First-principles data

Task: estimate the PBEsol+DMFT result for the (100) surface plane of CoCu5Al in I4mm (film thickness 3.9 Å).
Answer: maximum dynamically screened moment of a d shell in the paramagnetic state 1.780 μB and largest instantaneous d-shell magnetic moment 1.934 μB

Task: estimate the PBEsol+DMFT result for Rb2VBr6 in Fm-3m.
Answer: maximum dynamically screened moment of a d shell in the paramagnetic state 1.115 μB and largest instantaneous d-shell magnetic moment 1.754 μB

Q: What does PBEsol+DMFT give for Ta substituting for Cu in LaCuO3 in R-3c (1 in 8)?
A: The maximum dynamically screened moment of a d shell in the paramagnetic state is 0.536 μB and the largest instantaneous d-shell magnetic moment is 1.015 μB.

Task: estimate the PBEsol+DMFT result for the (100) surface plane of Ni4Au3 in I4/mmm (film thickness 4.1 Å).
Answer: maximum dynamically screened moment of a d shell in the paramagnetic state 0.761 μB, largest instantaneous d-shell magnetic moment 1.033 μB and quasiparticle mass renormalisation 3.673

Task: estimate the PBEsol+DMFT result for the (101) surface plane of CaLaCo4P4 in P4/mmm (film thickness 10.6 Å).
Answer: maximum dynamically screened moment of a d shell in the paramagnetic state 0.304 μB, largest instantaneous d-shell magnetic moment 1.394 μB and quasiparticle mass renormalisation 1.373

Q: What does PBEsol+DMFT give for the (11-20) surface plane of Co2AgAl in P-6m2 (film thickness 5.3 Å)?
A: The maximum dynamically screened moment of a d shell in the paramagnetic state is 1.362 μB, the largest instantaneous d-shell magnetic moment is 1.738 μB and the quasiparticle mass renormalisation is 4.424.

Q: What does PBEsol+DMFT give for MnNi4Ge6 in I-42m?
A: The maximum dynamically screened moment of a d shell in the paramagnetic state is 3.772 μB and the largest instantaneous d-shell magnetic moment is 3.880 μB.

Q: What does PBEsol+DMFT give for CaCo4Sn6 in I-42m?
A: The maximum dynamically screened moment of a d shell in the paramagnetic state is 0.137 μB, the largest instantaneous d-shell magnetic moment is 1.353 μB and the quasiparticle mass renormalisation is 1.319.

Q: What does PBEsol+DMFT give for substitutional lithium on the titanium site (Li_{Ti}) in ZrTiTe4 in P2/m (1/4 substitution)?
A: The maximum dynamically screened moment of a d shell in the paramagnetic state is 0.059 μB and the largest instantaneous d-shell magnetic moment is 1.524 μB.

Q: What does PBEsol+DMFT give for the (001) surface plane of Mn3CoSi in P2_13 (film thickness 9.0 Å)?
A: The maximum dynamically screened moment of a d shell in the paramagnetic state is 3.524 μB and the largest instantaneous d-shell magnetic moment is 3.679 μB.

Q: What does PBEsol+DMFT give for the (010) surface of VNbO4 in Cmm2 (10.0 Å film)?
A: The maximum dynamically screened moment of a d shell in the paramagnetic state is 1.924 μB and the largest instantaneous d-shell magnetic moment is 2.161 μB.

Task: estimate the PBEsol+DMFT result for Sr2IrCo in R3m.
Answer: maximum dynamically screened moment of a d shell in the paramagnetic state 0.905 μB, largest instantaneous d-shell magnetic moment 1.584 μB and quasiparticle mass renormalisation 1.907

Task: estimate the PBEsol+DMFT result for CoCrP2 in Pmc2_1.
Answer: maximum dynamically screened moment of a d shell in the paramagnetic state 0.776 μB, largest instantaneous d-shell magnetic moment 2.073 μB and quasiparticle mass renormalisation 1.710

Q: What does PBEsol+DMFT give for La3Mo2WN6 in C2/m?
A: The maximum dynamically screened moment of a d shell in the paramagnetic state is 0.161 μB, the largest instantaneous d-shell magnetic moment is 1.745 μB and the quasiparticle mass renormalisation is 1.128.

Task: estimate the PBEsol+DMFT result for the (110) surface plane of Ti3Fe4Ga in P4/mmm (film thickness 4.1 Å).
Answer: maximum dynamically screened moment of a d shell in the paramagnetic state 0.908 μB, largest instantaneous d-shell magnetic moment 1.966 μB and quasiparticle mass renormalisation 1.847

Task: estimate the PBEsol+DMFT result for substitutional oxygen on the nitrogen site (O_{N}) (site 3 of 3) in Ti4CrN5 in R-3m (20% O doping).
Answer: maximum dynamically screened moment of a d shell in the paramagnetic state 2.601 μB and largest instantaneous d-shell magnetic moment 2.879 μB

Q: What does PBEsol+DMFT give for ScCo4Al3 in P4/mmm?
A: The maximum dynamically screened moment of a d shell in the paramagnetic state is 0.130 μB and the largest instantaneous d-shell magnetic moment is 1.350 μB.

Q: What does PBEsol+DMFT give for the (100) surface plane of La2Cu2O5 in C2/m (film thickness 6.1 Å) (remark: doubtful: the run may have ended in a false, metastable or unconverged electronic or spin state)?
A: The maximum dynamically screened moment of a d shell in the paramagnetic state is 0.546 μB, the largest instantaneous d-shell magnetic moment is 0.870 μB and the quasiparticle mass renormalisation is 5.439.

Task: estimate the PBEsol+DMFT result for substitutional rhenium on the manganese site (Re_{Mn}) in L21 Co2MnGa (12.5% Re doping).
Answer: maximum dynamically screened moment of a d shell in the paramagnetic state 3.392 μB and largest instantaneous d-shell magnetic moment 3.582 μB

Q: What does PBEsol+DMFT give for a (010)-oriented film of Ti4Fe2As3 (~11 Å slab cut parallel to {10-10} of the hexagonal parent structure, with Nb occupying the outermost Ti sites)?
A: The maximum dynamically screened moment of a d shell in the paramagnetic state is 2.063 μB and the largest instantaneous d-shell magnetic moment is 2.434 μB.

Q: What does PBEsol+DMFT give for LaCr2SiGeC in P4mm?
A: The maximum dynamically screened moment of a d shell in the paramagnetic state is 0.637 μB, the largest instantaneous d-shell magnetic moment is 1.992 μB and the quasiparticle mass renormalisation is 1.645.

Q: What does PBEsol+DMFT give for zircon-type LuCrO4?
A: The maximum dynamically screened moment of a d shell in the paramagnetic state is 0.930 μB and the largest instantaneous d-shell magnetic moment is 1.802 μB.

Task: estimate the PBEsol+DMFT result for substitutional vanadium on the manganese site in L12 MnNi3 in Pm-3m (1/8 substitution).
Answer: maximum dynamically screened moment of a d shell in the paramagnetic state 3.510 μB and largest instantaneous d-shell magnetic moment 3.676 μB

Task: estimate the PBEsol+DMFT result for substitutional oxygen on the nitrogen site (O_{N}) (site 3 of 3) in TaNbCN in P3m1 (1/12 substitution).
Answer: maximum dynamically screened moment of a d shell in the paramagnetic state 0.102 μB and largest instantaneous d-shell magnetic moment 1.631 μB